DFT results

When the reaction 2 Cu(P(CH3)3)(acac)(g) → Cu(s) + Cu(acac)2(g) + 2 P(CH3)3(g) (acac: acetylacetonate) is calculated with RPBE//rev-vdW-DF2 (remark: this method missed its lab check, putting depositions too far uphill), the electronic reaction energy is 0.63 eV, the reaction free energy with each gas at 1 bar (200 °C) is 0.02 eV, the reaction free energy with each gas at 1 bar (300 °C) is -0.09 eV and the reaction free energy with each gas at 1 bar (400 °C) is -0.19 eV.
We ran rev-vdW-DF2 on WBr5(g) + 5/2 HCOOH(g) → W(s) + 5/2 CO2(g) + 5 HBr(g) (remark: this method missed its lab check, putting depositions too far uphill) and found that its electronic reaction energy is 0.95 eV, its reaction free energy with each gas at 1 bar (200 °C) is -1.95 eV, its reaction free energy with each gas at 1 bar (300 °C) is -2.44 eV and its reaction free energy with each gas at 1 bar (400 °C) is -2.93 eV.
We ran optB88-vdW//rev-vdW-DF2 on the reaction MoBr4(g) + 3/2 H2(g) → Mo(s) + 1/2 Br2(g) + 3 HBr(g) (remark: this method missed its lab check, putting depositions too far uphill) and found that its electronic reaction energy is 1.58 eV, its reaction free energy with each gas at 1 bar (200 °C) is 0.97 eV, its reaction free energy with each gas at 1 bar (300 °C) is 0.85 eV and its reaction free energy with each gas at 1 bar (400 °C) is 0.74 eV.
When the reaction Ni(iPr-amd)2(g) + SiH2Cl2(g) → NiSi(s) + 2 CH3CH(CH3)NCHCH3(g) + 2 CH3CN(g) + C2H2(g) + 2 H2(g) + 2 HCl(g) (iPr-amd: N,N'-diisopropylacetamidinate) is calculated with optB88-vdW//rev-vdW-DF2 (remark: this method missed its lab check, putting depositions too far uphill), the electronic reaction energy is 5.92 eV, the reaction free energy with each gas at 1 bar (200 °C) is -0.13 eV, the reaction free energy with each gas at 1 bar (300 °C) is -1.20 eV and the reaction free energy with each gas at 1 bar (400 °C) is -2.28 eV.
When the reaction TiCpCl3(g) + 1/2 H2(g) + 7/2 SiH4(g) → TiSi2(s) + 3/2 SiCl2(g) + 5 CH4(g) is calculated with rev-vdW-DF2 (remark: this method missed its lab check, putting depositions too far uphill), the electronic reaction energy is -3.52 eV, the reaction free energy with each gas at 1 bar (200 °C) is -3.66 eV, the reaction free energy with each gas at 1 bar (300 °C) is -3.87 eV and the reaction free energy with each gas at 1 bar (400 °C) is -4.06 eV.
When the reaction Ru(EtCp)2(g) + Al(CH3)3(g) → RuAl(s) + 14/3 CH3CCH(g) + 11/12 C2H4(g) + 7/6 CH4(g) is calculated with RPBE//rev-vdW-DF2 (remark: this method missed its lab check, putting depositions too far uphill), the electronic reaction energy is 6.04 eV, the reaction free energy with each gas at 1 bar (200 °C) is 1.88 eV, the reaction free energy with each gas at 1 bar (300 °C) is 1.09 eV and the reaction free energy with each gas at 1 bar (400 °C) is 0.31 eV.
When the reaction 4 W(s) + N2H4(g) → 2 W2N(s) + 2 H2(g) is calculated with RPBE//rev-vdW-DF2 (remark: not checked against measurements), the electronic reaction energy is -0.59 eV, the reaction free energy with each gas at 1 bar (200 °C) is -1.44 eV, the reaction free energy with each gas at 1 bar (300 °C) is -1.52 eV and the reaction free energy with each gas at 1 bar (400 °C) is -1.60 eV.
We ran r2SCAN+rVV10//rev-vdW-DF2 on the reaction Ti(N(CH3)2)4(g) + SiH4(g) → TiSi(s) + 4 CH3NCH2(g) + 4 H2(g) (remark: this method missed its lab check, putting depositions too far uphill) and found that its electronic reaction energy is 5.45 eV, its reaction free energy with each gas at 1 bar (200 °C) is 0.90 eV, its reaction free energy with each gas at 1 bar (300 °C) is 0.10 eV and its reaction free energy with each gas at 1 bar (400 °C) is -0.70 eV.
We ran rev-vdW-DF2 on the reaction Sc(N(CH3)2)3(g) + SiHCl3(g) → ScSi(s) + 14/5 CH3NCH2(g) + 1/5 HCN(g) + 1/2 H2(g) + 1/5 CH4(g) + 3 HCl(g) (remark: this method missed its lab check, putting depositions too far uphill) and found that its electronic reaction energy is 5.04 eV, its reaction free energy with each gas at 1 bar (200 °C) is 1.45 eV, its reaction free energy with each gas at 1 bar (300 °C) is 0.80 eV and its reaction free energy with each gas at 1 bar (400 °C) is 0.16 eV.
When the reaction Pt(MeCp)(CH3)3(g) + 10 H2(g) → Pt(s) + 9 CH4(g) is calculated with RPBE//rev-vdW-DF2 (remark: this method missed its lab check, putting depositions too far uphill), the electronic reaction energy is -10.74 eV, the reaction free energy with each gas at 1 bar (200 °C) is -8.42 eV, the reaction free energy with each gas at 1 bar (300 °C) is -8.23 eV and the reaction free energy with each gas at 1 bar (400 °C) is -8.00 eV.
When the reaction Co(tmeda)Cl2(g) + CH3OH(g) → Co(s) + CH3N(CH3)CHCHN(CH3)CH3(g) + HCHO(g) + H2(g) + 2 HCl(g) (tmeda: tetramethylethylenediamine) is calculated with rev-vdW-DF2 (remark: this method missed its lab check, putting depositions too far uphill), the electronic reaction energy is 2.81 eV, the reaction free energy with each gas at 1 bar (200 °C) is 0.28 eV, the reaction free energy with each gas at 1 bar (300 °C) is -0.13 eV and the reaction free energy with each gas at 1 bar (400 °C) is -0.54 eV.
When the reaction Co(Me-amd)2(g) + Si2H6(g) → CoSi2(s) + 2 CH3CHNCH3(g) + 2 HCN(g) + 4 H2(g) (Me-amd: N,N'-dimethylacetamidinate) is calculated with rev-vdW-DF2 (remark: this method missed its lab check, putting depositions too far uphill), the electronic reaction energy is 0.79 eV, the reaction free energy with each gas at 1 bar (200 °C) is -3.38 eV, the reaction free energy with each gas at 1 bar (300 °C) is -4.13 eV and the reaction free energy with each gas at 1 bar (400 °C) is -4.87 eV.